splitting of surface-bound N$_{2}$H$_{4}$ into 2 surface-bound NH$_{2}$ fragments on the (110) face of molybdenum already carrying 1.7 C$_{6}$H$_{6}$ per square nanometer, lateral cell area: 1.75 nm² by harmonic transition-state theory on r²SCAN+rVV10//rev-vdW-DF2 (remark: the same calculation in rev-vdW-DF2 missed its lab check on clean surfaces' barriers; any barrier to entering the layer is left out) → log10 of the reactive sticking probability at 300 °C, assuming no blocking by the layer 0.0
reaction RuCp2* → Ru(cyclo[CCHCHCHCH])(Cp)* + H* on Ru(10-15) precovered with 8.9 CO per nm², lateral cell area: 1.69 nm² by harmonic transition-state theory on rev-vdW-DF2 (remark: this method missed its lab check on clean surfaces' barriers; any barrier to entering the layer is left out; may be too fast, as any rise to the separated fragments isn't counted) → log10 of the reactive sticking probability at 300 °C, assuming no blocking by the layer 0.0
Ir(CH$_{2}$CHCH$_{2}$)(CO)$_{3}$* → Ir(CO)$_{3}$* + CH$_{2}$CHCH$_{2}$* on NH-precovered Ir(211) (7.7 NH/nm²), lateral cell area: 1.82 nm² by harmonic transition-state theory on optB88-vdW//rev-vdW-DF2 (remark: the same calculation in rev-vdW-DF2 missed its lab check on clean surfaces' barriers; the barrier may be far too high, as the path may not begin at the reactant's lowest pose; may be too fast, as any rise to the separated fragments isn't counted) → log10 of the reactive sticking probability at 300 °C, assuming no blocking by the layer 0.0
H$_{2}$O$_{2}$(ads) → 2 OH(ads) on Rh(111) with 11.9 preadsorbed O atoms per nm², lateral cell area: 1.01 nm² by harmonic transition-state theory on rev-vdW-DF2 (remark: this method missed its lab check on clean surfaces' barriers; any barrier to entering the layer is left out) → log10 of the reactive sticking probability at 300 °C, assuming no blocking by the layer -1.0